First-principles data

crystal; symmetry; system; method; remark; result
IrN2SnSr5; P4/mmm; neutral vacancy on the N sublattice, cell size N_atoms = 36; BLYP; not the ground state; "electronic DOS in a window of about ±0.4 eV centered on the Fermi energy 0.632 states/eV per atom; degree of spin polarisation around EF -5.29 %; net μ_spin per cell 4.749 μ_B; largest atomic spin magnetic moment 0.815 μ_B"
WAlN2; P3m1; (11-20) surface, 6.0 Å film; GGA-PBEsol; doubtful: the gap is so narrow that the bands may be crossed or inverted; calculated band gap Eg 0.06 eV